Computed values

Ru2 Si1 (space group C2/m) was studied in r2SCAN meta-GGA, where its volume equals 12.9 Å³/atom.

Within PET-OMat-S (machine-learned potential), a neutral Sn vacancy (4-fold site) in Sr2Pd4Sn3As (space group P-4m2) (30-atom cell, from the pure elements) is found to have a formation energy of 0.87 eV.